formula; space group; system; method; result; expt.
nickeline (nickel arsenide); P63/mmc; uniaxially strained by +1.5% along [11-20]; DFT (PBE); "c 5.031 Å; crystallographic density Dx 7.597 g/cm^3; ⟨dNN⟩ 2.455 Å; distance from arsenic to the closest atom in its first coordination shell 2.455 Å; longest As bond length in the first coordination shell 2.463 Å; average transverse strain -0.552 %"; "unstrained NiAs (B8_1, P63/mmc): a = 3.619, c = 5.044 Å; unstrained NiAs (hexagonal, P63/mmc): density = 7.57 g/cm³"
ordered HgSe0.4Te0.6; R3m; biaxial ε∥ = +3%, (001) plane; DFT (PBE); "c 54.99 Å; crystallographic density Dx 7.198 g/cm^3; ⟨dNN⟩ 2.798 Å; distance from tellurium to the closest atom in its first coordination shell 2.866 Å; longest Te bond length in the first coordination shell 2.893 Å; lattice strain Δd/d0 of the (001) planes -2.204 %"; -